Q: What does DFT-HSE06 give for Pt2SnSiS2 in No. 4 (remark: doubtful: it includes the strain energy of another functional's geometry)?
A: The mixing energy relative to PtSiS and PtSnS in the Pca21 structure is 48.12 meV per atom.